Simulation summary

| crystal | symmetry | case | method | remark | result |
|---|---|---|---|---|---|
| amorphous InGaZnO_x (In/Ga/Zn molar ratio 4/1/1) | - | O atom (bonded to 2 In and 1 Zn; 3.13 Å from the defect) at an O vacancy holding one H (charge -1; as H on metal; the missing O was bonded to 3 In and 1 Zn; nearest metals Ga at 1.7 Å, In at 1.7 Å, In at 2.5 Å, In at 2.9 Å and Zn at 3.2 Å) | HSE06 on r2SCAN geometries | such values missed their lab check; a learned potential made the glass; metals trap two of the electrons, and in HSE06 such forms are almost never as stable as charge +1 | oxygen-17 quadrupolar coupling C_Q 5.36 MHz |
| amorphous InGaZnO4 | - | O atom (bonded to 2 In and 1 Ga; 2.81 Å from the defect) at an O vacancy (charge +2; the missing O was bonded to 2 In and 1 Ga; nearest metals Ga at 2.1 Å, In at 2.5 Å, In at 2.5 Å, Ga at 2.6 Å and Ga at 3.3 Å) | LAK on r2SCAN geometries | such values missed their lab check; a learned potential made the glass | oxygen-17 quadrupolar coupling C_Q 3.64 MHz |
| trifluoroacetylacetone (enol) adsorbed on bare RuAl(110) | - | molecular adsorption, coverage 1.00 nm⁻² | r2SCAN+rVV10 | - | substrate deformation energy E<sub>def</sub>,sub 0.41 eV; adsorbate strain energy (distortion/interaction analysis) 2.58 eV; interaction energy (E<sub>int</sub>) of the distorted fragments, adsorbate and surface -5.07 eV; E<sub>c</sub>^nl contribution to E<sub>ads</sub> -0.69 eV |
| Cu | Fm-3m | V on Cu's site at the coherent twin boundary on (111) | r²SCAN | this method missed its lab check | change in fault energy per 1% of sites, estimated for a dilute random solid solution 1.0 mJ/m² |